{"compound": "C10H8I2N2Pt", "space_group": "#15", "system": "under an applied pressure of 2 GPa", "method": "optB88-vdW", "calculated smallest direct gap [eV]": 1.486}
{"compound": "Na3Te4V", "space_group": "#215", "system": "at the lattice parameters of Ag3VTe4", "method": "HSE", "calculated smallest direct gap [eV]": 1.830, "hole mass (harmonic mean over directions) [m_e]": 1.147}
{"compound": "CsRb3Cd4O2Te4", "space_group": "P1", "method": "GGA-PBEsol", "calculated smallest direct gap [eV]": 1.404}
{"compound": "AlBrI2", "space_group": "P-1", "method": "HSE06+D3", "calculated smallest direct gap [eV]": 4.311}
{"compound": "AlIn3N6Sc2", "space_group": "#156", "system": "(0001)-plane biaxial strain: +1.2%", "method": "LDA", "calculated smallest direct gap [eV]": 1.392}
{"compound": "ZnLuAlS4", "space_group": "I-4", "method": "DSH", "calculated smallest direct gap [eV]": 4.420}
{"compound": "GeN8Si2Sn3", "space_group": "#8", "system": "under an applied pressure of 2.5 GPa", "method": "DD-RSH-CAM", "calculated smallest direct gap [eV]": 2.832}
{"compound": "C10H6Cl2N2S2", "space_group": "#2", "system": "under an applied pressure of 1 GPa", "method": "r2SCAN+D3(BJ)-ATM", "calculated smallest direct gap [eV]": 2.545}
{"compound": "CsPo", "space_group": "#55", "method": "TASK", "calculated smallest direct gap [eV]": 1.615}
{"compound": "GaAl4P2As3", "space_group": "R3m", "method": "revPBE0", "calculated smallest direct gap [eV]": 3.245}
{"compound": "Ge2K2PbTe4", "space_group": "#12", "method": "HSE", "calculated smallest direct gap [eV]": 1.366}
{"compound": "Ca4SSb2", "space_group": "#122", "system": "(001) plane strained biaxially by +1%, remaining dimensions unchanged", "method": "HSE12s", "calculated smallest direct gap [eV]": 1.750}
{"compound": "Hf2SnSe6", "space_group": "C2/m", "method": "LDA", "calculated smallest direct gap [eV]": 0.636}
{"compound": "AlCu2InS2Se2", "space_group": "#1", "system": "under an applied pressure of 1.5 GPa", "method": "SCAN0", "calculated smallest direct gap [eV]": 2.715}
{"compound": "C8H9NSe", "space_group": "#2", "method": "GGA-PBEsol", "calculated smallest direct gap [eV]": 2.065}
{"compound": "NaBeAs", "space_group": "P63/mmc", "system": "+2% biaxial strain in the (10-10) plane", "method": "HSE12s", "calculated smallest direct gap [eV]": 1.955}